Simulation summary

PdSc2 [P-62m] by r²SCAN -> color coordinate L* 69, a* 2, CIELAB b* (+ yellow, − blue) -1, C* 2
Ga2La4Mg [R-3m] by r²SCAN -> electric field gradient (EFG) V_zz at magnesium nuclei -0.25 ×10²¹ V/m², asymmetry parameter of the electric field gradient at Mg 0.00, absolute value of eQV_zz/h at the magnesium nucleus 1.20 MHz, highest pure quadrupole resonance frequency of magnesium 0.359 MHz, electric field gradient (EFG) V_zz at gallium nuclei -0.91 ×10²¹ V/m², asymmetry parameter of the electric field gradient at Ga 0.00
BLaRu2Sn2 [P4/mmm], 99Ru Mössbauer spectrum by r²SCAN -> Ru Mössbauer shift δ (w.r.t. Ru metal) -0.53 mm/s, ruthenium nuclear quadrupole coupling e²Qq 0.28 mm/s, electric field gradient (EFG) V_zz at ruthenium nuclei 3.59 ×10²¹ V/m², asymmetry parameter of the electric field gradient at Ru 0.14
Cl7Fr2P [Fm-3m] by HSE -> calculated bandgap energy 1.88 eV
Bi2CTi4 [I4/mmm] by r²SCAN -> bulk modulus B_0 84 GPa
In3MgSn3 [R-3] by r²SCAN -> volume-normalised absorption cross-section of a small spherical particle in water over 400–700 nm 4.0 μm²/μm³, volume-normalised absorption cross-section of a small spherical particle in water over 700–1350 nm 1.1 μm²/μm³
NaO5TiU [C2/c] by r2SCAN+U -> calculated bandgap energy 2.54 eV
NiCoCr4S8 [F-43m] by r²SCAN -> second-order elastic constant C11 132 GPa, second-order elastic constant C12 69.9 GPa, second-order elastic constant C44 48.8 GPa
AgCo2F8Ga [C2/m] by HSE -> calculated bandgap energy 3.52 eV
LuSAt [Pmmn] by r2SCAN+rVV10 shifted to the HSE06 gap -> refractive index along the a axis at 589 nm 2.55, refractive index n_b at 589 nm 2.36, RI at 589 nm (along c) 2.39
MgNiSi2 [P2_1/m] by r²SCAN -> color coordinate L* 73, a* -1, CIELAB b* (+ yellow, − blue) -4, C* 5
Ru3ScTi2 [P4/mmm] by r²SCAN -> second-order elastic constant C11 393 GPa, second-order elastic constant C12 110 GPa, second-order elastic constant C13 108 GPa, second-order elastic constant C33 368 GPa, second-order elastic constant C44 76.2 GPa, second-order elastic constant C66 75.2 GPa
BaGe2PdSn [I4mm] by r²SCAN -> unscreened Drude plasma frequency ħω_p 5.19 eV, unscreened plasma energy (minimum over polarisation directions) 4.09 eV, lowest bulk plasmon energy 11.71 eV, solar absorptance α_s (opaque) 41 %, T_vis of a 10 nm film 27 %, width of the hyperbolic frequency range 0.00 eV
GaNi3Y3 [Cmcm] by r²SCAN -> V/N 18.9 Å3/atom
Ba2BiFeO6 [Fm-3m] by r2SCAN+U -> largest sphere-integrated spin magnetisation 3.93 Bohr magnetons
MnNi2Te3 [C2/m] by r²SCAN -> free-carrier plasma frequency 2.99 eV, Fermi velocity v_F (rms) 3.43 ×10⁵ m/s, ρ·λ 20.1 ×10⁻¹⁶ Ω m², plasma frequency along the direction where it is lowest 2.00 eV, maximum plasma energy ħω_p 4.05 eV, ρ × λ (best axis) 11.4 ×10⁻¹⁶ Ω m²
Cu6MnPd [P-6m2] by r²SCAN -> average QTAIM atomic volume of Mn 11.4 Å^3, average QTAIM atomic volume of Pd 15.7 Å^3, average QTAIM atomic volume of Cu 12.0 Å^3
Mn2SiO3(OH)2·H2O [Pca2_1] by r2SCAN+U+rVV10 -> average Mn Bader charge 1.56 e, average H Bader charge 0.61 e, average Si Bader charge 3.31 e, average O Bader charge -1.48 e
MnRu [Pm-3m] by r²SCAN -> color coordinate L* 79, a* 4, CIELAB b* (+ yellow, − blue) -3, C* 5
ordered La2In0.5Ga0.5 [C2/m] by r²SCAN (remark: metallic, and in good metals electrons carry most of the heat) -> bulk/shear modulus ratio 1.68, longitudinal speed of sound 3.20 km/s, transverse wave speed c_T 1.84 km/s, average elastic wave velocity v_m 2.05 km/s, characteristic Debye temperature Θ 194 K, minimal lattice thermal conductivity (k_min) 0.39 W/(m K)
TiFe6Ga [P4/mmm] by r²SCAN -> width of the hyperbolic frequency range 0.00 eV, mean interband ε″ (800–2500 nm) 47
Zr4VNi4P4 [I4/m] by r²SCAN -> g(E_F) 0.66 per eV per atom
FePt5V4 [P4/mmm] by r²SCAN -> shear elastic modulus 139 GPa, elastic modulus (E) 352 GPa, Poisson's ratio ν 0.27, density 14.7 g cm⁻³, bulk modulus 253 GPa, universal anisotropy 0.73
GeSe8Ti4 [R-3m] by r²SCAN -> bulk modulus B_0 42 GPa